First-principles data

| compound | system | functional | remark | ¹⁷O quadrupole coupling C_Q (eQV_zz/h) [MHz] | η (EFG) |
|---|---|---|---|---|---|
| amorphous InGaZnO4 of low density (5.53 g/cm³) | O atom (bonded to 1 In and 3 Zn; 3.70 Å from the defect) at interstitial H (charge +1; as a hydroxyl; nearest metals Ga at 2.3 Å, Zn at 2.6 Å, Zn at 2.9 Å, Zn at 3.6 Å and Zn at 3.6 Å) | r²SCAN | such values missed their lab check; a learned potential made the glass; includes a lasting rearrangement of the glass | 1.67 | 0.70 |